First-principles data

According to r²SCAN+U+rVV10, AgNiBr6 [P-1] has a closest Ni–Br contact distance of 2.50 Å, a closest Ag–Br contact distance of 2.51 Å and a NN Br–Br separation of 2.53 Å.

According to r2SCAN meta-GGA, V2MoMn [Fm-3m] has an atomic volume of 13.7 Å^3/atom.

At the r²SCAN + SOC level, BaSnP2 [I-42d] shows a spin splitting of the valence band of 0.00 meV and a conduction band spin-splitting energy of 3 meV.

At the r2SCAN meta-GGA level, Ba2AlPaO6 [Fm-3m] shows a highest ν_NQR(O) of 0.209 MHz.

At the r2SCAN meta-GGA level, Tl2SeCl2F4 [I4/mmm] shows an atomic volume of 20.8 Å^3/atom.

According to r2SCAN meta-GGA, MnCu5Zn8 [C2] has a plasma frequency of 4.86 eV, a Fermi velocity vF (rms) of 7.10 ×10⁵ m/s, a product of resistivity and mean free path of 16.2 ×10⁻¹⁶ Ω m², a smallest intraband plasma frequency of 4.67 eV, a maximum plasma energy ħω_p of 5.19 eV and a ρλ product along the best axis of 15.1 ×10⁻¹⁶ Ω m².

According to r2SCAN meta-GGA, RaAl2O(BO3)2 [R32] has a closest B–O contact distance of 1.37 Å, a closest Al–O contact distance of 1.68 Å and a closest Ra–O contact distance of 2.89 Å.

At the r2SCAN meta-GGA level, La2Ir2In3 [C2/m] shows a N(EF) with SOC of 0.54 per eV per atom.

According to r2SCAN meta-GGA, La2ZnGa [P4/mmm] has a width of the hyperbolic region of 0.00 eV and an interband ε2 averaged over 800–2500 nm of 38.

At the r²SCAN shifted to the HSE06 gap level, CaCuF4 [I4/mcm] shows an E_onset (direct absorption, α = 1/μm) of 5.92 eV, a calculated onset energy in excess of the band gap Eg of 0.30 eV, an E_onset (direct absorption, α = 10/μm) of 5.95 eV, a linear absorption coefficient (direct transitions, 589 nm) of 0.00 per μm and a photovoltaic efficiency limit of a 0.5 μm film from direct optical transitions of 0.0 %.

At the r²SCAN+U level, KNpF6 [P-31c] shows a width of the fully spin-polarized energy window below the VBM of 2.13 eV and a spin splitting between the conduction band edges of 0.53 eV.

According to r²SCAN + SOC, ScAlF6 [Fm-3m] has a conduction band spin splitting parameter αc of 0.00 eV Å.

At the r2SCAN meta-GGA level, La4Ce3AcN8 [R-3m] shows a closest Ce–N contact distance of 2.55 Å, a closest La–N contact distance of 2.59 Å and a closest Ac–N contact distance of 2.66 Å.

At the r2SCAN meta-GGA level, Mg2AgIn [I4/mmm] shows a closest Mg–Ag contact distance of 3.01 Å and a closest Mg–In contact distance of 3.01 Å.

At the r2SCAN meta-GGA level, Mg2Pd2AgZn5 [P4/mbm] shows a CIELAB lightness L* of 91, a CIE a* of -2, a b* (CIELAB color) of 8 and a colour coordinate C* (CIELAB) of 9.

According to r²SCAN+rVV10, C20H30N8O8 [P-1] has a splitting of the top two valence bands of 0.38 eV.

According to r²SCAN+U+rVV10, CaMnCl6 [C2] has an effective hole mass in the layer plane of 7.5 m0, a valence-band density-of-states effective mass of 5.8 m0, a Nv at 300 K of 3.5e+20 per cm³, an energy separation to the next valence band of the same spin of 0.10 eV and a ΔE to VB top of opposite spin of 0.06 eV.

At the r2SCAN meta-GGA level, Zr2TiNi4Sb4 [I-42m] shows a modulus of elasticity in shear of 68.8 GPa, a Young modulus of 173 GPa, a ν of 0.26, a crystallographic density Dx of 7.36 g/cm3, an inverse volume compressibility of 119 GPa and a universal elastic anisotropy (AU) of 0.03.

At the r2SCAN meta-GGA level, MgPd2Al2 [P4/mbm] shows an orbital-resolved DOS at EF for Pd 4d (eV⁻¹ per Pd atom) of 0.12 and an orbital-resolved DOS at EF for Al 3p (eV⁻¹ per Al atom) of 0.26.

According to r2SCAN meta-GGA, ZrMoZn4 [F-43m] has a ΔEf of -0.23 eV atom⁻¹.

At the r2SCAN meta-GGA level, the 99Ru Mössbauer spectrum of NiRu2Pt2 [I4/mmm] shows a δ(Ru) relative to metallic Ru of -0.06 mm/s, an eQV_zz(Ru) of -0.02 mm/s, a Vzz at the Ru nucleus of -0.20 ×10²¹ V/m² and an asymmetry parameter η of the Ru EFG tensor of 0.00.

According to r²SCAN+rVV10, KCeAuS3 [Cmcm] has a mean K Bader volume of 20.7 Å3, a mean Ce Bader volume of 18.1 Å3, a mean Au Bader volume of 22.7 Å3 and a mean S Bader volume of 28.5 Å3.

At the r2SCAN meta-GGA level, LaPd2GeSi [I4mm] shows a density of states at the Fermi level of 0.50 per eV per atom.

According to r2SCAN meta-GGA, NiPdZnAl [P4mm] has a Bader partial charge averaged over Ni sites of -1.09 e, a Bader partial charge averaged over Pd sites of -1.12 e, a Bader partial charge averaged over Zn sites of 0.31 e and a Bader partial charge averaged over Al sites of 1.91 e.